DFT results

compound & symmetry & system & functional & remark & result \\
\hline
B2NP & R3m & (0001) biaxial strain, ε = -1.6% & DFT (LDA) & without LO-TO splitting & highest Γ-point phonon frequency 1009 1/cm \\
ordered PdGe0.125Si0.875 & Cm & - & SevenNet-0 (machine-learned potential) & doubtful: it relaxed to a cell whose proportions differ from the given one's by over 8% & bulk modulus K 129 GPa \\